Calculated properties

At the r2SCAN meta-GGA level, disodium peroxide (Na2O2) (space group P-62m) shows an average Na Bader charge of 0.86 e and an average O Bader charge of -0.86 e.
At the r2SCAN+rVV10 level, C6H10Br2Cl2CuN8 (space group P2_1/c) shows an average Cu Bader charge of 0.99 e, an average C Bader charge of 0.52 e, an average N Bader charge of -0.45 e, an average H Bader charge of 0.13 e, an average Br Bader charge of -0.58 e and an average Cl Bader charge of -0.28 e.
According to r2SCAN meta-GGA, the Hf-Ni-Ru-Ga compound HfNiRuGa (space group F-43m) has an average Hf Bader charge of 1.58 e, an average Ni Bader charge of -0.53 e, an average Ru Bader charge of -1.20 e and an average Ga Bader charge of 0.15 e.
At the r2SCAN meta-GGA level, the vanadium aluminum arsenide V6AlAs (space group Pm-3) shows an average V Bader charge of 0.30 e, an average Al Bader charge of -0.29 e and an average As Bader charge of -1.50 e.
According to r2SCAN meta-GGA, Ba2RhAu (space group P21/m) has an average Ba Bader charge of 1.15 e, an average Rh Bader charge of -1.21 e and an average Au Bader charge of -1.08 e.
According to r2SCAN meta-GGA, the Y-Ag compound Y13Ag2 (space group P-1) has an average Y Bader charge of 0.36 e and an average Ag Bader charge of -2.29 e.
According to r2SCAN meta-GGA, F1 Se2 Tl2 V1 (space group P2_1/m) has an average Tl Bader charge of 0.68 e, an average V Bader charge of 1.38 e, an average Se Bader charge of -0.96 e and an average F Bader charge of -0.81 e.
At the r2SCAN meta-GGA level, Ta2Pd9Ag (space group P4/mmm) shows an average Ta Bader charge of 1.63 e, an average Pd Bader charge of -0.37 e and an average Ag Bader charge of 0.08 e.
At the r2SCAN+rVV10 level, C10H8Cl2N2OSV (space group P-1) shows an average Cl Bader charge of -0.67 e.
At the r2SCAN+U level, the cerium thorium oxide Ce3Th2O9 (space group Cm) shows an average Ce Bader charge of 2.23 e, an average Th Bader charge of 2.77 e and an average O Bader charge of -1.36 e.
According to r2SCAN meta-GGA, the Zr-Nb-Zn compound Zr5NbZn4 (space group P4/mmm) has an average Zr Bader charge of 1.01 e, an average Nb Bader charge of -0.76 e and an average Zn Bader charge of -1.08 e.
According to r2SCAN+U, RaCr(PO4)2 (space group C2/m) has an average Ra Bader charge of 1.75 e, an average Cr Bader charge of 2.19 e, an average P Bader charge of 3.88 e and an average O Bader charge of -1.46 e.
According to r2SCAN meta-GGA, RuPt2 (space group Cmcm) has an average Ru Bader charge of 0.43 e and an average Pt Bader charge of -0.22 e.
According to r2SCAN meta-GGA, BaIr4In2Sn4 (space group I-42m) has an average Ba Bader charge of 1.23 e, an average Ir Bader charge of -1.14 e, an average In Bader charge of 0.58 e and an average Sn Bader charge of 0.55 e.
At the r2SCAN meta-GGA level, the rubidium barium chromium oxide Rb2BaCr2O8 (space group R-3m) shows an average Rb Bader charge of 0.89 e, an average Ba Bader charge of 1.69 e, an average Cr Bader charge of 2.17 e and an average O Bader charge of -0.98 e.
At the r2SCAN meta-GGA level, the La-Rh-Al compound LaRhAl4 (space group Cmcm) shows an average La Bader charge of 1.26 e, an average Rh Bader charge of -3.92 e and an average Al Bader charge of 0.66 e.